Computed values

single gas-phase pair of neutral Be and Ar atoms, lowest electronic state found, relative to the separated-atom limit; scalar-relativistic CCSD(T) (remark: not checked against measurements); interaction energy at a separation of 0.3 Å 810.2 eV; interaction energy at a separation of 0.35 Å 568.9 eV; interaction energy at a separation of 0.4 Å 409.9 eV; interaction energy at a separation of 0.45 Å 303.6 eV; interaction energy at a separation of 0.5 Å 231.5 eV; interaction energy at a separation of 0.6 Å 146.1 eV
single gas-phase pair of neutral Ar and Ni atoms, lowest electronic state found, relative to the separated-atom limit; scalar-relativistic CCSD(T) (remark: not checked against measurements; less sure, as one determinant describes the pair poorly); interaction energy at a separation of 1.8 Å 1.829 eV; interaction energy at a separation of 2.4 Å 0.317 eV; interaction energy at a separation of 2.6 Å 0.276 eV
an isolated pair of neutral Ni and Lu atoms, lowest electronic state found, relative to the separate atoms; scalar-relativistic CCSD(T) (remark: not checked against measurements); interaction energy at a separation of 0.3 Å 10823.6 eV; interaction energy at a separation of 0.35 Å 7147.4 eV; interaction energy at a separation of 0.8 Å 378.3 eV; interaction energy at a separation of 0.9 Å 215.9 eV; interaction energy at a separation of 1.3 Å 25.60 eV; interaction energy at a separation of 1.4 Å 14.08 eV
an isolated pair of neutral Tl and Bi atoms, lowest electronic state found, relative to the separate atoms; scalar-relativistic LDA (remark: not checked against measurements; lacks spin-orbit coupling, which matters here); interaction energy at a separation of 1.2 Å 177.8 eV; interaction energy at a separation of 1.3 Å 114.4 eV; interaction energy at a separation of 1.4 Å 73.80 eV; interaction energy at a separation of 1.5 Å 47.54 eV; interaction energy at a separation of 1.6 Å 30.40 eV; interaction energy at a separation of 1.8 Å 11.73 eV
single gas-phase pair of neutral Ba and Hg atoms, lowest electronic state found, relative to the separated-atom limit; scalar-relativistic CCSD(T) (remark: not checked against measurements; less sure, as one determinant describes the pair poorly); interaction energy at a separation of 0.8 Å 941.4 eV
an isolated pair of neutral O and Lu atoms, lowest electronic state found, relative to the separate atoms; scalar-relativistic CCSD(T) (remark: not checked against measurements); interaction energy at a separation of 0.5 Å 830.6 eV; interaction energy at a separation of 0.6 Å 453.0 eV; interaction energy at a separation of 0.7 Å 250.0 eV; interaction energy at a separation of 0.8 Å 139.0 eV; interaction energy at a separation of 0.9 Å 77.36 eV; interaction energy at a separation of 1 Å 43.03 eV
an isolated pair of neutral Sr and Ir atoms, lowest electronic state found, relative to the separate atoms; scalar-relativistic r2SCAN (remark: not checked against measurements); interaction energy at a separation of 0.8 Å 622.1 eV; interaction energy at a separation of 0.9 Å 376.8 eV; interaction energy at a separation of 1 Å 229.8 eV
single gas-phase pair of neutral S and Sr atoms, lowest electronic state found, relative to the separated-atom limit; scalar-relativistic Hartree-Fock (remark: not checked against measurements); interaction energy at a separation of 1.8 Å 5.410 eV; interaction energy at a separation of 2 Å 1.132 eV; interaction energy at a separation of 2.2 Å -0.839 eV
single gas-phase pair of neutral H and Mn atoms, lowest electronic state found, relative to the separated-atom limit; scalar-relativistic CCSD(T) (remark: not checked against measurements); interaction energy at a separation of 0.25 Å 393.0 eV; interaction energy at a separation of 0.3 Å 261.7 eV; interaction energy at a separation of 0.35 Å 178.5 eV; interaction energy at a separation of 0.4 Å 124.5 eV; interaction energy at a separation of 0.45 Å 88.70 eV; interaction energy at a separation of 0.5 Å 64.48 eV
single gas-phase pair of neutral S and Rh atoms, lowest electronic state found, relative to the separated-atom limit; scalar-relativistic MP2 (remark: not checked against measurements); interaction energy at a separation of 0.3 Å 5147.9 eV; interaction energy at a separation of 0.35 Å 3584.7 eV; interaction energy at a separation of 0.4 Å 2509.8 eV; interaction energy at a separation of 0.45 Å 1791.7 eV; interaction energy at a separation of 0.5 Å 1313.9 eV; interaction energy at a separation of 0.6 Å 752.8 eV
single gas-phase pair of neutral Ni and Mo atoms, lowest electronic state found, relative to the separated-atom limit; scalar-relativistic Hartree-Fock (remark: not checked against measurements); interaction energy at a separation of 1.2 Å 45.88 eV; interaction energy at a separation of 1.3 Å 30.75 eV; interaction energy at a separation of 1.4 Å 21.52 eV; interaction energy at a separation of 1.5 Å 15.91 eV; interaction energy at a separation of 1.6 Å 11.93 eV; interaction energy at a separation of 1.8 Å 6.736 eV
an isolated pair of neutral Na and Co atoms, lowest electronic state found, relative to the separate atoms; scalar-relativistic r2SCAN (remark: not checked against measurements); interaction energy at a separation of 0.15 Å 10116.4 eV; interaction energy at a separation of 0.2 Å 5753.6 eV; interaction energy at a separation of 0.25 Å 3626.5 eV; interaction energy at a separation of 0.3 Å 2449.9 eV; interaction energy at a separation of 0.35 Å 1649.4 eV; interaction energy at a separation of 0.4 Å 1133.0 eV